DFT results

Mo6BGe2 [P-31m]
functional: PBEsol
remark: doubtful: the cell and its end members may not have kept one structure
E$_{mix}$ (ref. Mo$_2$Ge and Mo$_2$B, both P$\bar{3}$1m): -25.08 meV atom⁻¹